We ran HSEsol on ZrLu2O5 in P-1 and found that its calculated bandgap energy is 5.07 eV.

When G-type Ce2Si2O7 is calculated with HSE06 hybrid DFT, the calculated bandgap energy is 4.35 eV.

We ran DD-r2SCANH with spin-orbit coupling on Sn4ZrO10 in P-1 and found that its calculated bandgap energy is 4.79 eV.

When cubic InN is calculated with HSE06 hybrid DFT, the calculated bandgap energy is 0.50 eV. In experiments on it, the band gap is 0.61 eV (zincblende, direct).

When GeSiTe3 in R-3 is calculated with HSE06 hybrid DFT, the calculated bandgap energy is 0.00 eV.

We ran GGA-PBEsol on Ir2HfMg in Fm-3m and found that its calculated bandgap energy is 0.00 eV.

We ran r2SCAN meta-GGA on InAu2Mg7 in I4/mmm and found that its calculated bandgap energy is 0.00 eV.

When NbGe in P213 is calculated with GGA-PBEsol, the calculated bandgap energy is 0.00 eV.